Computed values

We ran PET-OMat-S (machine-learned potential) on In2NiPd in P4/mmm and found that its bulk modulus K is 110 GPa. We ran DFT-PBEsol on AgN2Ti3 in P63/mmc and found that its lowest optical-branch frequency at the BZ center (negative for an imaginary mode) is 44.18 1/cm, its basal-plane ρ_e-ph at 300 K is 43.49 micro-ohm cm, its ρ_c (phonon-limited, 300 K) is 31.70 micro-ohm cm, its electron-phonon mass enhancement parameter λ is 0.534 and its conduction-electron mean free path at 300 K is 3.818 nm. When C5Ge3Ti2 in R3m is calculated with PBEsol+DMFT, the calculated band gap E_g is 0.84 eV. We ran BLYP on V2CGe in P63/mmc and found that its heat of formation is -0.47 eV per atom.